{"compound": "amorphous form of InGaZnO4", "system": "O atom (neighbours Zn at 1.86 Å (which has 2 O), Zn at 2.00 Å (4 O), Zn at 2.01 Å (4 O), Zn at 2.04 Å (4 O); 2.8 Å from the defect) at an O vacancy (charge +1; the missing O was bonded to 1 Ga and 2 Zn; nearest metals Zn at 1.8 Å, Ga at 1.8 Å, Zn at 2.3 Å, Zn at 2.6 Å and Zn at 3.2 Å)", "method": "HSE06 on r2SCAN geometries", "remark": "not checked against measurements; a learned potential made the glass; it may ionize in a larger cell; this form is never the stable one in HSE06", "isotropic ¹⁷O hyperfine coupling [MHz]": -42.7, "principal ¹⁷O hyperfine value (smallest in size) [MHz]": -29.5, "principal ¹⁷O hyperfine value (middle in size) [MHz]": -30.1, "principal ¹⁷O hyperfine value (largest in size) [MHz]": -68.4}
{"compound": "amorphous SiO2 film surface with an areal OH density of 4.1/nm²", "system": "HfCl4 adsorbed on a full inhibitor layer of HCOOH (bound by HCOOH + OH* → CHO2* + H2O; 4.1 per nm²), 1.45 nm² supercell", "method": "transition-state theory on ωB97M-V//r2SCAN+rVV10", "remark": "not checked against measurements; one patch of a glass that a learned potential made; the slab has a lower form; with estimated vibrations", "Arrhenius activation energy of molecular desorption (250 °C) [eV]": 1.39, "log10 of the rate constant of molecular desorption in s⁻¹ (150 °C)": 1.4, "log10 of the rate constant of molecular desorption in s⁻¹ (250 °C)": 4.6, "log10 of the rate constant of molecular desorption in s⁻¹ (350 °C)": 6.7}
{"compound": "diffusion of the B interstitial or interstitialcy along the Σ9 (221)[1-10] symmetric tilt grain boundary in diamond-cubic Si", "system": "charge state 0", "method": "DFT (PBEsol)", "remark": "not checked against measurements", "segregation energy from the same defect in bulk Si (negative if bound) [eV]": -0.83}
{"compound": "beta-Si3N4", "system": "(Ti_{Si}–V_{N}) defect complex, charge 0, spin 1/2, on the N site with 3 Si at a mean 1.73 Å, about Cs symmetry, nucleus: N with 3 Si at 1.73 to 1.75 Å, 3.51 Å from the atom with the most spin, mean of 2 alike", "method": "HSE06 hybrid DFT", "net p spin on the atom (in its PAW sphere) [electrons]": 0.012}
{"compound": "amorphous HfO2 with 6.7 OH per nm²", "system": "reaction [C2H5S]* + HfCp(NMe2)3 → NMe2* + [C2H5S]Hf(C5H5)(NMe2)2 (HfCp(NMe2)3 = (cyclopentadienyl)tris(dimethylamido)hafnium) at a full inhibitor layer of ethanethiol (bound by EtSH + OH* → C2H5S* + H2O; 3.3 per nm²), 1.19 nm² cell", "method": "r2SCAN+rVV10", "remark": "an unconfirmed saddle; one patch of a glass that a learned potential made", "reacting Hf-S distance at the transition state (shorter of two) [Å]": 2.58, "reacting Hf-S distance at the transition state (longer of two) [Å]": 2.81, "reacting N-Hf distance at the transition state (shorter of two) [Å]": 2.26, "reacting N-Hf distance at the transition state (longer of two) [Å]": 3.23}
{"compound": "reaction Ru(cod)* → Ru(cyclo[CCH2CH2CHCHCH2CH2CH])* + H* on Ru(0001)", "system": "cod: 1,5-cyclooctadiene", "method": "r2SCAN+rVV10//rev-vdW-DF2", "remark": "this method puts whole depositions too far uphill", "reaction energy (each species adsorbed separately) [eV]": -0.56}